Computed values

r2SCAN meta-GGA gives LiZn2AlO4 in I-42m a mean electron effective mass of 0.34 electron masses.

r2SCAN meta-GGA predicts that monoclinic BaSrCa$_2$O$_8$ in C2/m (remark: doubtful) has a mean electron effective mass of 0.82 electron masses.

HSE06 hybrid DFT predicts that monoclinic Gd$_3$Cu$_2$AgO$_6$ in C2/m (remark: doubtful) has a mean electron effective mass of 0.63 electron masses.

r2SCAN meta-GGA gives triclinic BiSbNb$_2$O$_8$ in P$\bar{1}$ a mean electron effective mass of 1.73 electron masses.

LAK gives tetragonal CdPb$_2$SeTe$_2$ in I$\bar{4}$m2 (remark: doubtful) a mean electron effective mass of 0.47 electron masses.

DFT-LDA gives orthorhombic Ca$_2$Mg$_2$Se$_3$S in Amm2 a mean electron effective mass of 0.22 electron masses.

r2SCAN meta-GGA predicts that BaSrMnTeO6 in F-43m (remark: not the ground state) has a mean electron effective mass of 0.33 electron masses.

r2SCAN meta-GGA predicts that Mg2Hg3Te5 in I-4m2 has a mean electron effective mass of 0.07 electron masses.

AK13 gives tetragonal BaHgF$_4$ in P4/mmm a mean electron effective mass of 0.90 electron masses.

r2SCAN meta-GGA predicts that tetragonal Cs$_2$SnCl$_4$I$_2$ in I4/mmm has a mean electron effective mass of 0.45 electron masses.

r²SCAN+D3(BJ)-ATM predicts that monoclinic CsAcSeS in P2/m (remark: doubtful) has a mean electron effective mass of 0.52 electron masses.

TASK gives Cd2HgZnS3Se in Pm a mean electron effective mass of 0.18 electron masses.

WC gives rhombohedral YIrH$_6$ in R$\bar{3}$m (remark: doubtful) a mean electron effective mass of 0.62 electron masses.

N12 predicts that orthorhombic Al$_3$As$_2$P in Imm2 (remark: doubtful) has a mean electron effective mass of 0.33 electron masses.

GLLB-SC gives triclinic Zn$_2$Ge$_2$P$_2$SbAs in P1 a mean electron effective mass of 0.06 electron masses.

HSE06 hybrid DFT gives RbSbTe2 in R3m a mean electron effective mass of 0.16 electron masses.

BEEF-vdW predicts that rhombohedral AgGeP in R3m has a mean electron effective mass of 0.20 electron masses.

r2SCAN meta-GGA predicts that orthorhombic Mg$_2$Zn$_3$S$_4$Se in Imm2 has a mean electron effective mass of 0.21 electron masses.

r²SCAN+D3(BJ) gives orthorhombic MgNb$_2$O$_6$ in Amm2 (remark: doubtful) a mean electron effective mass of 1.83 electron masses.

DFT (PBEsol) gives NaAgCl2 in P-4m2 a mean electron effective mass of 0.40 electron masses.

DFT-LDA predicts that CsLuTeSe in R3m has a mean electron effective mass of 0.44 electron masses.

r2SCAN meta-GGA predicts that tetragonal Cd$_5$OTe$_4$ in I$\bar{4}$m2 has a mean electron effective mass of 0.08 electron masses.

r2SCAN meta-GGA predicts that trigonal Cs$_3$AgMoWO$_8$ in P3m1 (remark: doubtful) has a mean electron effective mass of 4.36 electron masses.

SCAN predicts that rhombohedral NaAlSe$_2$ in R$\bar{3}$m has a mean electron effective mass of 0.36 electron masses.